Relaxed structures from a DFT study of these cases:
- C on O's site with added H near the interface of amorphous HfO2 on amorphous InGaZn4O7
- C on O's site near the interface of amorphous HfO2 on amorphous InGaZn4O7

They can include metastable forms and reference structures, such as a clean host or a free molecule. Learned potentials proposed many of the starting structures, and made any amorphous part.

A periodic cell (CGa11HHf40In11O156Zn44, charge +2, net moment 1 μB), relaxed in r2SCAN:
264
Lattice="11 0 0 0 11 0 0 0 26.5684" pbc="T T T"
O 4.421 8.613 0.039
O 2.971 6.459 0.591
O 10.97 7.131 0.566
In 1.502 2.54 0.82
O 6.789 8.977 0.874
O 9.707 9.506 0.893
Zn 0.115 10.826 1.005
Zn 7.319 7.107 1.077
O 6.161 5.545 1.308
Zn 2.832 8.384 1.261
O 1.863 9.997 1.294
Zn 5.861 1.793 1.42
O 1.323 4.501 1.423
O 5.165 10.971 1.507
In 7.977 10.53 1.572
Zn 4.387 5.973 1.91
O 10.833 1.589 1.995
Zn 3.309 0.037 2.106
Zn 10.151 7.944 2.176
O 7.746 1.45 2.313
Zn 5.548 9.17 2.435
O 2.6 1.828 2.457
O 5.313 3.244 2.562
O 8.858 4.099 2.625
Zn 6.88 4.303 2.65
O 4.218 7.847 2.719
Ga 9.269 2.338 2.759
O 8.401 7.258 2.755
Zn 1.446 5.211 3.156
O 3.402 5.484 3.614
O 7.023 9.959 3.574
Zn 0.944 1.788 3.675
In 3.677 3.207 3.734
O 0.077 6.485 3.687
O 10.222 9.156 3.92
In 8.973 5.678 4.038
O 3.932 10.558 3.99
Zn 5.731 0.214 4.376
O 1.655 3.513 4.354
Ga 3.647 7.2 4.385
Zn 8.172 8.665 4.417
O 9.9 1.828 4.509
O 7.019 4.811 4.574
O 2.156 8.351 4.606
Ga 0.369 7.946 4.787
Zn 10.068 10.898 4.786
O 1.215 0.294 5.11
O 4.949 2.059 5.06
Ga 2.695 10.049 5.192
Zn 6.318 3.324 5.501
O 8.102 7.147 5.613
O 4.925 7.419 5.658
Zn 0.913 4.663 5.75
O 9.913 4.907 5.792
Zn 6.365 6.142 5.892
Zn 9.482 3.007 6.093
O 8.905 10.287 6.22
O 5.978 10.824 6.377
Ga 1.117 1.396 6.616
O 2.082 5.914 6.584
O 10.949 7.93 6.568
Zn 4.583 1.224 6.767
O 7.714 2.351 6.759
Zn 5.259 8.986 6.756
O 0.398 3.041 6.892
O 5.389 4.615 6.919
O 3.295 9.651 6.91
Ga 7.667 0.422 6.961
In 9.343 6.503 7.172
O 2.753 1.199 7.442
Zn 3.686 5.339 7.454
Zn 10.28 9.536 7.536
O 10.906 0.481 7.703
Zn 1.525 7.353 7.893
O 7.795 5.357 8.163
O 6.228 8.262 8.329
In 6.58 3.59 8.428
Zn 0.851 4.286 8.398
O 5.176 1.992 8.492
Ga 2.539 10.471 8.474
O 10.908 5.953 8.607
O 7.648 0.159 8.784
O 1.12 9.236 8.812
O 2.693 4.17 8.941
O 9.259 8.133 8.855
O 3.306 6.959 8.958
Zn 3.276 2.346 9.204
Ga 0.163 1.206 9.354
Zn 4.56 8.342 9.47
Zn 5.691 0.488 9.551
O 10.752 3.04 9.563
In 6.756 6.393 9.612
O 4.063 10.248 9.619
O 1.907 0.836 9.843
In 7.57 9.274 9.793
Ga 10.061 6.78 10.027
O 5.365 4.87 10.059
O 7.312 2.996 10.429
In 3.336 5.498 10.497
O 10.108 0.38 10.588
Zn 8.133 1.219 10.625
In 0.052 9.441 10.708
C 10.538 3.513 10.843
O 6.075 7.951 10.843
O 8.562 6.061 10.905
H 0.175 4.391 11.01
O 3.947 2.179 11.091
O 0.409 7.374 11.12
O 6.715 10.929 11.119
Zn 5.563 3.326 11.41
O 8.971 8.913 11.409
Zn 8.627 4.11 11.462
In 3.359 0.072 11.568
O 1.683 9.834 11.995
Zn 10.454 1.95 12.121
O 2.128 4.718 12.113
O 3.781 6.868 12.123
Zn 2.147 7.946 12.131
Zn 2.569 2.769 12.37
Zn 8.422 7.324 12.521
O 8.739 1.313 12.632
Ga 5.225 7.968 12.598
O 4.676 9.713 12.58
Zn 8.751 10.351 12.648
Zn 6.158 0.001 13.027
O 1.046 1.668 13.062
O 5.096 4.081 13.169
Zn 0.62 5.58 13.202
O 8.241 4.098 13.396
O 6.667 7.1 13.414
O 3.814 0.902 13.499
Zn 3.467 5.143 13.638
Zn 6.549 5.107 13.813
O 9.729 6.578 13.776
O 1.497 7.229 13.781
Zn 1.054 10.796 13.825
O 6.454 1.764 13.932
O 10.264 9.9 13.89
O 7.386 9.804 14.058
Ga 8.195 2.347 14.172
O 2.857 3.196 14.332
Zn 10.802 8.101 14.419
O 10.915 4.227 14.485
O 4.601 8.214 14.726
Zn 4.077 10.257 14.656
Hf 4.71 2.291 14.76
Hf 1.065 2.642 15.03
O 2.211 9.705 14.965
O 9.5 1.542 15.288
Hf 9.253 5.183 15.26
O 3.103 5.745 15.456
O 7.265 5.825 15.542
Hf 2.636 7.709 15.48
Hf 8.86 10.3 15.454
Hf 6.532 7.784 15.567
O 1.063 0.829 15.72
O 8.145 3.586 16.025
O 8.495 8.318 16.026
O 4.729 0.72 16.087
O 5.032 3.804 16.094
O 0.712 7.777 16.198
O 7.557 0.475 16.459
O 10.366 9.876 16.678
O 1.82 3.32 16.788
O 9.752 5.939 17.006
O 5.452 6.631 16.991
O 5.945 9.144 16.988
Hf 1.401 10.27 16.991
Hf 3.357 4.661 17.176
O 2.98 8.821 17.215
Hf 8.769 2.014 17.306
Hf 6.606 4.714 17.354
Hf 10.202 7.905 17.526
Hf 5.887 0.114 17.644
O 10.232 3.461 18.038
O 2.047 0.701 18.187
Hf 4.546 7.977 18.2
O 10.268 0.956 18.277
O 7.319 3.005 18.327
O 3.005 6.305 18.319
Hf 0.945 2.292 18.507
O 4.921 4.365 18.511
O 7.71 5.867 18.695
O 0.488 9.25 18.715
O 7.627 0.47 18.891
O 8.795 8.692 18.874
O 4.811 9.928 18.98
O 0.164 6.623 19.103
O 5.175 1.55 19.199
O 2.345 3.857 19.155
Hf 9.571 5.089 19.151
Hf 9.394 10.609 19.603
O 5.653 7.427 19.83
Hf 4.23 3.291 20.082
Hf 1.812 5.692 20.071
Hf 7.251 2.062 20.335
Hf 7.697 7.69 20.25
O 8.672 3.673 20.418
O 0.664 2.046 20.501
Hf 1.194 8.926 20.518
Hf 4.437 0.049 20.567
O 10.958 4.677 20.741
O 2.738 7.571 20.657
O 2.478 10.419 20.671
O 9.021 1.168 20.834
O 8.996 6.409 20.911
O 5.927 3.486 21.099
O 10.905 10.427 21.067
O 3.41 1.752 21.189
O 3.53 4.965 21.204
O 8.382 9.545 21.248
O 6.248 0.547 21.403
Hf 10.054 2.775 21.578
Hf 4.725 7.411 21.681
Hf 1.635 0.861 21.894
O 4.786 9.478 21.857
O 10.99 7.97 22.029
O 6.768 7.982 22.128
O 1.405 5.905 22.313
Hf 10.205 5.914 22.463
O 5.739 5.916 22.643
O 7.84 2.556 22.662
Hf 6.682 10.029 22.667
O 1.674 3.108 22.859
Hf 9.978 9.901 22.893
O 10.847 1.164 22.973
Hf 6.537 4.1 22.982
O 1.532 9.707 23.02
Hf 2.877 4.565 23.114
O 10.3 3.966 23.222
O 8.279 5.503 23.424
O 3.605 7.413 23.365
Hf 1.561 7.673 23.466
O 8.335 10.908 23.54
O 4.609 3.487 23.607
O 2.447 0.93 23.796
O 8.893 8.282 23.769
Hf 7.148 7.104 24.085
O 5.741 0.627 24.219
Hf 0.485 2.48 24.521
O 10.967 6.73 24.488
O 6.134 8.928 24.46
Hf 7.755 1.517 24.63
Hf 4.086 1.879 24.845
O 2.452 5.702 24.767
O 10.764 9.745 24.82
Zn 9.12 4.175 24.913
O 7.18 3.589 24.969
O 9.53 2.116 25.137
Hf 1.857 10.421 25.051
O 5.644 6.12 25.238
O 2.119 8.39 25.302
Hf 3.947 7.138 25.414
O 2.384 2.967 25.504
O 10.964 4.139 25.739
Hf 9.866 8.12 25.659
O 3.689 0.046 25.791
O 8.21 7.013 25.903
O 0.832 0.933 26.04
Hf 5.586 10.196 26.017
O 7.294 0.403 26.301
Zn 5.913 4.403 26.258
O 5.091 2.626 26.384
Hf 1.096 5.675 26.351

A periodic cell (CGa11HHf40In11O156Zn44, charge +2, net moment 1 μB), relaxed in r2SCAN:
264
Lattice="11 0 0 0 11 0 0 0 26.5684" pbc="T T T"
O 4.438 8.637 0.017
O 2.987 6.476 0.579
O 10.976 7.149 0.576
In 1.493 2.572 0.828
O 6.802 9 0.874
O 9.714 9.524 0.907
Zn 0.106 10.857 1.006
Zn 7.332 7.131 1.095
Zn 2.846 8.409 1.234
O 1.883 10.035 1.201
O 6.173 5.567 1.31
Zn 5.874 1.828 1.433
O 1.327 4.535 1.42
O 5.181 0.001 1.501
In 7.983 10.557 1.579
Zn 4.392 5.985 1.898
O 10.83 1.617 2.001
Zn 3.315 0.068 2.075
Zn 10.137 7.949 2.19
O 7.755 1.482 2.306
Zn 5.558 9.199 2.428
O 2.597 1.848 2.459
O 5.327 3.271 2.588
O 8.859 4.146 2.668
Zn 6.884 4.351 2.678
O 4.228 7.873 2.691
Ga 9.268 2.384 2.763
O 8.391 7.281 2.794
Zn 1.448 5.248 3.149
O 3.405 5.51 3.606
O 7.022 9.983 3.577
Zn 0.941 1.816 3.688
In 3.67 3.23 3.735
O 0.069 6.491 3.712
O 10.23 9.174 3.926
O 3.916 10.566 3.962
In 8.961 5.717 4.111
O 1.646 3.546 4.339
Zn 5.711 0.229 4.373
Ga 3.682 7.229 4.355
O 9.9 1.872 4.506
Zn 8.161 8.696 4.458
O 7.005 4.856 4.606
O 2.163 8.343 4.599
Zn 10.06 10.939 4.73
Ga 0.368 7.959 4.8
O 1.211 0.305 5.112
O 4.92 2.072 5.074
Ga 2.689 10.052 5.175
Zn 6.278 3.358 5.495
O 4.937 7.42 5.649
Zn 0.848 4.665 5.713
O 8.13 7.194 5.689
O 9.888 4.945 5.863
Zn 6.399 6.17 5.978
Zn 9.452 3.038 6.101
O 8.868 10.383 6.153
O 5.955 10.832 6.363
Ga 1.108 1.362 6.65
O 10.967 7.955 6.579
O 2.01 5.808 6.704
Zn 5.259 8.99 6.747
Zn 4.559 1.218 6.779
O 7.685 2.377 6.763
O 0.367 3 6.879
O 5.383 4.61 6.937
O 3.301 9.648 6.882
Ga 7.622 0.458 6.961
In 9.363 6.595 7.315
Zn 10.188 9.596 7.45
O 2.741 1.166 7.477
Zn 3.69 5.32 7.486
O 10.968 0.417 7.774
Zn 1.529 7.331 7.908
O 7.785 5.35 8.15
Zn 0.906 4.256 8.297
O 6.244 8.233 8.291
In 6.562 3.557 8.425
O 5.176 1.95 8.511
Ga 2.551 10.402 8.479
O 10.892 5.88 8.657
O 7.593 0.169 8.785
O 9.348 8.416 8.794
O 1.26 9.084 8.873
O 2.693 4.094 8.976
O 3.369 6.874 8.951
Zn 3.29 2.283 9.234
Zn 4.577 8.3 9.439
Ga 0.195 1.106 9.454
Zn 5.661 0.438 9.604
O 4.078 10.199 9.603
O 10.768 2.972 9.663
In 6.782 6.315 9.65
In 7.586 9.223 9.72
O 1.943 0.776 9.892
O 5.375 4.791 10.082
O 7.302 2.905 10.418
Ga 10.371 5.729 10.421
O 10.09 0.152 10.541
In 3.336 5.439 10.501
In 10.851 8.963 10.5
Zn 8.139 1.133 10.577
C 10.549 3.702 10.798
O 6.07 7.871 10.802
O 8.527 5.932 10.935
O 3.98 2.059 11.116
O 6.732 10.825 11.168
O 0.413 6.997 11.276
Zn 5.55 3.253 11.422
O 8.883 8.786 11.436
Zn 8.491 4 11.505
In 3.231 10.947 11.569
H 0.005 3.28 11.701
O 1.489 9.71 11.931
O 2.135 4.632 12.107
O 3.762 6.743 12.17
Zn 2.187 7.935 12.195
Zn 10.552 0.956 12.282
Zn 2.592 2.728 12.312
O 4.518 9.52 12.439
Zn 8.414 7.193 12.494
Ga 5.219 7.865 12.519
O 8.736 1.245 12.558
Zn 8.427 10.197 12.619
O 1.133 1.545 13.002
Zn 5.924 10.953 13.014
O 5.122 4.034 13.18
Zn 0.642 5.617 13.153
O 8.271 4.058 13.429
O 6.631 7.056 13.411
O 4.024 0.727 13.499
Zn 3.48 5.1 13.611
O 9.709 6.577 13.817
O 10.173 9.935 13.841
O 6.5 1.75 13.928
Zn 6.552 5.061 13.877
O 1.498 7.244 13.85
Zn 1.093 10.627 13.856
Ga 8.242 2.291 14.1
O 7.22 9.784 14.132
O 2.898 3.052 14.279
Zn 10.771 8.115 14.414
O 10.972 4.228 14.466
Hf 4.77 2.274 14.767
O 4.569 8.219 14.804
Zn 4.115 10.212 14.829
Hf 1.083 2.597 14.988
O 2.245 9.66 15.017
O 9.52 1.563 15.254
Hf 9.302 5.156 15.276
O 3.1 5.682 15.426
Hf 8.825 10.315 15.438
O 7.302 5.838 15.541
Hf 6.532 7.797 15.539
Hf 2.635 7.648 15.558
O 1.055 0.776 15.663
O 8.496 8.334 16.014
O 4.744 0.738 16.136
O 8.171 3.626 16.093
O 5.072 3.797 16.082
O 0.697 7.856 16.227
O 7.569 0.517 16.461
O 1.836 3.272 16.74
O 10.316 9.917 16.669
O 9.788 5.96 17.009
O 5.477 6.636 16.99
O 5.96 9.159 16.99
Hf 1.374 10.258 16.992
Hf 3.375 4.622 17.162
Hf 8.774 2.039 17.318
O 2.971 8.835 17.273
Hf 6.64 4.738 17.363
Hf 10.156 7.936 17.517
Hf 5.92 0.128 17.675
O 10.264 3.484 18.047
O 2.047 0.696 18.158
O 2.995 6.299 18.235
Hf 4.578 7.998 18.194
O 10.286 0.983 18.273
O 7.342 3.023 18.366
Hf 0.964 2.295 18.498
O 4.938 4.364 18.502
O 7.743 5.893 18.702
O 0.41 9.307 18.731
O 7.66 0.494 18.899
O 8.765 8.722 18.867
O 4.855 9.932 18.999
O 2.372 3.86 19.114
O 0.187 6.671 19.114
O 5.186 1.554 19.204
Hf 9.605 5.108 19.157
Hf 9.432 10.621 19.602
O 5.67 7.429 19.827
Hf 1.837 5.708 20.036
Hf 4.251 3.292 20.079
Hf 7.713 7.697 20.254
Hf 7.287 2.082 20.363
O 8.711 3.701 20.438
O 0.715 2.045 20.497
Hf 1.198 8.922 20.494
Hf 4.456 0.055 20.577
O 2.77 7.58 20.601
O 0.009 4.688 20.721
O 2.495 10.409 20.662
O 9.066 1.191 20.833
O 9.033 6.431 20.911
O 5.942 3.507 21.096
O 10.942 10.441 21.079
O 3.431 1.752 21.204
O 3.532 4.97 21.179
O 8.418 9.559 21.254
O 6.273 0.554 21.401
Hf 10.116 2.792 21.564
Hf 4.741 7.434 21.675
Hf 1.66 0.845 21.907
O 4.806 9.494 21.869
O 0.013 8.004 22.035
O 6.788 7.996 22.123
O 1.424 5.945 22.303
Hf 10.231 5.933 22.465
O 5.74 5.935 22.635
O 7.826 2.563 22.656
Hf 6.713 10.042 22.666
O 1.687 3.14 22.858
Hf 10 9.924 22.898
O 10.866 1.185 22.965
Hf 6.547 4.122 22.984
O 1.568 9.74 23.046
Hf 2.891 4.596 23.098
O 10.317 3.991 23.207
O 8.292 5.524 23.42
O 3.612 7.441 23.357
Hf 1.573 7.705 23.477
O 8.355 10.93 23.54
O 4.619 3.512 23.608
O 2.429 0.969 23.829
O 8.909 8.304 23.775
Hf 7.17 7.124 24.091
O 5.757 0.65 24.222
Hf 0.514 2.491 24.518
O 10.976 6.749 24.49
O 6.159 8.95 24.455
Hf 7.768 1.539 24.625
O 2.465 5.723 24.757
O 10.781 9.763 24.829
Hf 4.096 1.913 24.855
Zn 9.142 4.188 24.902
O 7.199 3.611 24.966
O 9.549 2.14 25.118
Hf 1.875 10.441 25.099
O 5.662 6.136 25.232
O 2.124 8.397 25.318
Hf 3.965 7.153 25.404
O 2.402 2.991 25.524
O 10.985 4.157 25.732
Hf 9.877 8.143 25.669
O 3.715 0.076 25.792
O 8.219 7.038 25.913
O 0.832 0.963 26.049
Hf 5.61 10.222 26.008
O 7.321 0.419 26.295
Zn 5.939 4.426 26.26
Hf 1.107 5.702 26.342
O 5.112 2.653 26.391

A periodic cell (CGa11HHf40In11O156Zn44, charge +3), relaxed in r2SCAN:
264
Lattice="11 0 0 0 11 0 0 0 26.5684" pbc="T T T"
O 4.423 8.604 0.068
O 2.968 6.463 0.603
O 10.977 7.125 0.567
In 1.561 2.487 0.82
O 6.822 8.979 0.851
O 9.731 9.512 0.864
Zn 0.183 10.791 1.016
Zn 7.34 7.098 1.066
O 6.184 5.537 1.3
Zn 2.831 8.377 1.275
Zn 5.877 1.77 1.406
O 1.358 4.457 1.407
In 8.008 10.538 1.547
O 5.159 10.953 1.542
O 1.839 9.936 1.561
Zn 4.41 5.966 1.889
O 10.875 1.57 1.991
Zn 10.169 7.968 2.158
Zn 3.331 10.987 2.218
O 7.781 1.438 2.318
Zn 5.6 9.151 2.414
O 2.643 1.801 2.475
O 5.352 3.228 2.553
O 8.888 4.081 2.614
Zn 6.915 4.288 2.626
Ga 9.31 2.322 2.75
O 8.433 7.252 2.74
O 4.285 7.831 2.722
Zn 1.497 5.195 3.12
O 3.435 5.471 3.613
O 7.051 9.947 3.573
Zn 0.98 1.752 3.671
In 3.719 3.196 3.726
O 0.113 6.417 3.73
O 10.245 9.121 3.923
In 8.99 5.663 4.019
O 3.95 10.506 4.104
O 1.696 3.484 4.347
Zn 5.76 0.175 4.389
Ga 3.725 7.189 4.362
Zn 8.193 8.645 4.397
O 9.938 1.808 4.509
O 7.039 4.817 4.558
O 2.188 8.271 4.64
Ga 0.384 7.911 4.781
Zn 10.086 10.873 4.788
O 5.003 2.023 5.029
O 1.216 0.25 5.124
Ga 2.67 9.984 5.244
Zn 6.372 3.295 5.437
O 8.143 7.144 5.606
Zn 0.87 4.644 5.652
O 4.919 7.344 5.729
O 9.898 4.874 5.781
Zn 6.423 6.098 5.95
Zn 9.514 2.971 6.099
O 8.914 10.273 6.223
O 5.96 10.789 6.42
Ga 1.135 1.399 6.602
O 0.027 7.929 6.59
Zn 4.621 1.266 6.752
O 7.724 2.333 6.752
O 1.976 5.802 6.758
Zn 5.268 8.947 6.761
O 0.441 3.046 6.913
O 5.352 4.534 6.854
Ga 7.671 0.401 6.965
O 3.144 9.41 6.987
In 9.367 6.488 7.161
O 2.788 1.095 7.389
Zn 3.718 5.32 7.433
Zn 10.284 9.526 7.543
O 10.89 0.509 7.686
Zn 1.825 7.635 7.674
O 7.658 5.431 8.048
Zn 1.011 4.522 8.224
In 6.563 3.608 8.384
O 6.239 8.296 8.355
O 5.18 1.999 8.498
Ga 2.558 10.476 8.496
O 10.629 5.739 8.678
O 7.666 0.177 8.793
O 3.363 6.986 8.935
O 9.265 8.166 8.859
O 1.099 9.307 8.852
O 2.759 4.17 8.952
Zn 3.301 2.35 9.214
Ga 0.219 1.146 9.342
Zn 5.705 0.495 9.548
Zn 4.58 8.372 9.516
O 0.048 3.081 9.648
In 6.722 6.438 9.581
O 4.081 10.265 9.625
O 1.96 0.875 9.834
In 7.578 9.297 9.812
Ga 10.043 6.813 10.014
O 5.38 4.878 10.059
O 7.357 3.03 10.395
In 3.334 5.519 10.486
O 10.126 0.436 10.597
Zn 8.148 1.236 10.616
In 0.036 9.443 10.739
C 10.715 3.493 10.794
H 10.864 4.586 10.871
O 8.524 6.092 10.906
O 6.078 7.967 10.874
O 3.967 2.171 11.103
O 0.398 7.365 11.113
O 6.727 10.961 11.124
Zn 5.532 3.342 11.397
O 8.976 8.947 11.424
Zn 8.305 4.263 11.535
In 3.371 0.072 11.58
O 1.685 9.845 11.991
Zn 10.43 2.043 12.133
O 2.061 4.693 12.059
O 3.765 6.862 12.123
Zn 2.135 7.957 12.135
Zn 2.582 2.756 12.383
O 8.738 1.384 12.631
Zn 8.399 7.38 12.552
Ga 5.207 7.971 12.635
O 4.684 9.728 12.588
Zn 8.778 10.416 12.651
Zn 6.168 0.006 13.033
O 1.02 1.688 13.049
O 5.073 4.1 13.152
Zn 0.598 5.592 13.198
O 8.206 4.122 13.42
O 6.655 7.101 13.439
O 3.763 0.908 13.513
Zn 3.427 5.149 13.618
O 9.713 6.589 13.776
O 1.492 7.226 13.774
Zn 1.051 10.816 13.834
O 6.435 1.778 13.928
Zn 6.482 5.117 13.887
O 10.27 9.908 13.881
O 7.415 9.828 14.028
Ga 8.176 2.359 14.22
O 2.841 3.217 14.327
Zn 10.801 8.11 14.424
O 10.883 4.226 14.465
O 4.592 8.215 14.715
Zn 4.056 10.258 14.667
Hf 4.689 2.289 14.768
Hf 1.049 2.655 15.031
O 2.191 9.694 14.967
O 9.503 1.524 15.292
Hf 9.243 5.201 15.271
O 3.098 5.748 15.442
Hf 2.614 7.707 15.498
Hf 8.86 10.294 15.457
O 7.252 5.821 15.57
Hf 6.512 7.782 15.594
O 1.077 0.838 15.707
O 8.146 3.565 15.993
O 8.477 8.319 16.026
O 4.716 0.72 16.085
O 5.025 3.811 16.081
O 0.696 7.721 16.192
O 7.546 0.47 16.449
O 10.385 9.855 16.656
O 1.797 3.342 16.78
O 9.728 5.936 17.023
O 5.424 6.639 16.997
O 5.925 9.15 16.991
Hf 1.402 10.293 17.006
Hf 3.342 4.675 17.168
O 2.964 8.838 17.22
Hf 8.765 2.003 17.311
Hf 6.591 4.714 17.372
Hf 10.206 7.904 17.538
Hf 5.88 0.121 17.647
O 10.21 3.459 18.04
O 2.047 0.734 18.181
Hf 4.524 7.983 18.214
O 10.27 0.945 18.264
O 7.314 3.013 18.318
O 2.986 6.319 18.302
Hf 0.932 2.314 18.509
O 4.904 4.372 18.502
O 7.687 5.868 18.701
O 0.483 9.256 18.722
O 7.63 0.485 18.876
O 8.785 8.697 18.871
O 4.807 9.936 18.983
O 2.331 3.873 19.149
O 0.151 6.623 19.103
O 5.18 1.556 19.197
Hf 9.55 5.093 19.158
Hf 9.391 10.608 19.602
O 5.641 7.433 19.833
Hf 4.22 3.304 20.082
Hf 1.795 5.697 20.075
Hf 7.238 2.062 20.334
Hf 7.683 7.702 20.256
O 8.656 3.674 20.42
O 0.639 2.064 20.498
Hf 1.195 8.937 20.533
Hf 4.427 0.06 20.565
O 2.734 7.574 20.645
O 2.466 10.442 20.64
O 10.939 4.684 20.747
O 9.01 1.167 20.834
O 8.979 6.414 20.909
O 5.919 3.49 21.095
O 10.894 10.435 21.065
O 3.394 1.77 21.162
O 3.516 4.965 21.205
O 8.372 9.549 21.247
O 6.238 0.552 21.406
Hf 10.03 2.777 21.586
Hf 4.714 7.417 21.686
Hf 1.625 0.878 21.87
O 4.764 9.487 21.86
O 10.975 7.966 22.03
O 6.751 7.995 22.134
O 1.396 5.905 22.314
Hf 10.189 5.915 22.461
O 5.736 5.92 22.641
O 7.835 2.556 22.663
Hf 6.652 10.038 22.682
O 1.659 3.105 22.868
Hf 9.948 9.901 22.877
O 10.852 1.154 22.986
Hf 6.528 4.104 22.977
O 1.563 9.684 22.963
Hf 2.865 4.564 23.118
O 10.285 3.963 23.23
O 8.268 5.504 23.418
O 3.589 7.391 23.363
Hf 1.544 7.666 23.468
O 8.317 10.907 23.549
O 4.601 3.487 23.606
O 2.516 0.911 23.729
O 8.873 8.285 23.771
Hf 7.135 7.103 24.085
O 5.73 0.616 24.217
Hf 0.458 2.492 24.532
O 10.959 6.724 24.488
O 6.102 8.922 24.47
Hf 7.746 1.523 24.633
Hf 4.089 1.87 24.835
O 2.443 5.699 24.781
O 10.787 9.713 24.77
Zn 9.101 4.192 24.921
O 7.171 3.59 24.965
Hf 1.865 10.427 24.956
O 9.519 2.106 25.153
O 5.632 6.119 25.24
O 2.136 8.417 25.293
Hf 3.939 7.144 25.418
O 2.367 2.945 25.489
Hf 9.866 8.113 25.648
O 10.939 4.145 25.742
O 3.665 0.034 25.798
O 8.218 6.991 25.892
O 0.857 0.889 26.024
Hf 5.567 10.191 26.029
O 7.256 0.43 26.315
Zn 5.903 4.397 26.254
O 5.079 2.619 26.385
Hf 1.091 5.655 26.36
